[DFT-LDA] germanium disulfide (GeS2) (Fdd2), Ir dopant on a Ge site (site 1 of 2), 16.7% Ir: net spin moment of the cell = 1 μB, largest spin moment on one atom = 0.376 μB
[HSE06 hybrid DFT] Mg2LaZn2(100) surface (I4/mmm), 4.3 Å film: calculated band gap = 0.0 eV
[r2SCAN+SOC] VAu3 (P4/nmm), (001) surface, 13.3 Å film: density of states within about 0.2 eV of the Fermi level = 0.700 states/eV per atom
[HSE06 hybrid DFT] Hf5Co4Zn(110) surface (P4/mmm), 4.4 Å film: calculated band gap = 0.0 eV
[r2SCAN meta-GGA] TiNbO4(110) surface (I41md), 4.7 Å film: surface energy = 1.1 J/m²
[r2SCAN meta-GGA] double perovskite Sr2AlTaO6 (Fm-3m), Ru substituting for Ta, 1 in 4: net spin moment of the cell = 3 μB, largest spin moment on one atom = 1.720 μB
[r2SCAN meta-GGA] BaCaCoWO6 (F-43m): density = 6.828 g/cm³, mean distance to the nearest neighbour = 2.116 Å, lattice constant a = 7.948 Å, mean distance from Ba to its 12 nearest neighbours = 2.811 Å, mean distance from Ca to its 12 nearest neighbours = 2.811 Å
[r2SCAN-L] strontium lutetium oxide (SrLu2O4) (Cmcm), neutral Lu-on-Sr antisite defect, 28-atom cell, from the pure elements (remark: doubtful: it includes the strain energy of another functional's geometry): formation energy = 0.7 eV